DFT results

| crystal | system | theory | remark | result |
|---|---|---|---|---|
| SiH3SiH2SiH2 adsorbed on Ni/Si-terminated NiSi(111) precovered with 7.8 Ni per nm² | 1.16 nm² cell | r²SCAN+rVV10//rev-vdW-DF2 | the same calculation in rev-vdW-DF2 missed its lab check on clean surfaces; an adsorbate has partly split; an adsorbed state may be short-lived | formation energy (against SiH4(g) and H2(g)) -4.62 eV; change in adsorption energy from the clean surface (positive if weaker) -3.46 eV |
| Ti(CH3)Cp2 adsorbed on Si/Ti-terminated C54-TiSi2(131) (axes a < b < c) | - | rev-vdW-DF2 | this method missed its lab check; an adsorbate's ring lies on the surface, and has nearly left its metal | formation energy (against Ti(s), CH4(g) and H2(g)) 8.22 eV |
| adsorbed cyclo-CCHCH2CHCCHCH2CH on the (111) surface of platinum | - | r²SCAN+rVV10//rev-vdW-DF2 | the same calculation in rev-vdW-DF2 missed its lab check | formation energy (against CH4(g) and H2(g)) 7.86 eV |
| a-In-Ga-Zn-O (In:Ga:Zn = 1:2:1) containing an F_i defect | mean over 3 sites with 2 Ga around the defect's anion, Fermi level at the conduction band minimum, against ½F2 | HSE | a learned potential made the glass; not checked against measurements | formation energy (charge -1) -3.43 eV |
| W on Si's site near the interface of SiO2 on Si(001) (model 3) | 1.4 Å into the amorphous SiO2 from interface 2, at a site bonded to 4 O, Fermi level at the VBM of Si, against bcc W and Si | HISS | one site in one model; not converged with the cell's size; a hybrid's energy for a metal is a doubtful reference; not checked against measurements | formation energy (charge +2) 5.63 eV |
| H interstitial near SiO2 on both polar faces of GaN | GaN(0001) Ga-face/amorphous SiO2, interface 1, 1.8 Å into the SiO2, bonds to 1 O (q = +1), to 1 Si (q = -1), EF at EV of GaN, chemical potential from H2 molecules | r²SCAN | one site in one model; includes a wider rearrangement of the stack; not checked against measurements | formation energy (charge -1) 2.59 eV |
| CH2CH2OH on Mo(110) in the presence of preadsorbed Cp (2.3 × 10¹⁴ cm⁻²) | supercell area of 1.75 nm² | rev-vdW-DF2 | this method missed its lab check on clean surfaces | formation energy (against CH4(g), H2O(g) and H2(g)) 1.22 eV |
| hydrogen atom adsorbed on Al/Ir-terminated IrAl (110) with a prior H coverage of 7.8 per nm² | supercell area of 1.02 nm² | optB88-vdW//rev-vdW-DF2 | the same calculation in rev-vdW-DF2 missed its lab check on clean surfaces | formation energy (against H2(g)) -0.44 eV; change in adsorption energy from the clean surface (positive if weaker) 0.13 eV |